formula  space group  expt.  theory  result
C3Hf4LuN3Y  No. 10  -  DFT (r2SCAN)  computed band gap 0.00 eV
chalcopyrite CdP2Sn  -  Debye temperature = 264 K (chalcopyrite)  optB88-vdW  elastic constant C44 36.37 GPa; Poisson's ratio (Hill average) 0.291; longitudinal speed of sound in a polycrystal 4.505 km/s; transverse speed of sound in a polycrystal 2.446 km/s; elastic Debye temperature 271.9 K